Computed values

Task: estimate the r²SCAN on HSE06 geometries result for a tellurium substitutional on oxygen in m-zirconia (charge -1, spin 1/2, on the O site with 3 Zr at a mean 2.09 Å, about C1 symmetry, nucleus: Zr with 7 O at 2.04 to 2.30 Å, 3.07 Å from the atom with the most spin) (remark: hardly checked against measurements for such a metal; much of the isotropic part may be the PAW potential's error; the isotropic part is numerically unsure by about 3 MHz; the orbital term is left out, and may be large; the isotropic part lacks core polarization; in a test radical the isotropic part was over 25% off the all-electron value).
Answer: ⁹¹Zr Fermi contact term A_iso 29.1 MHz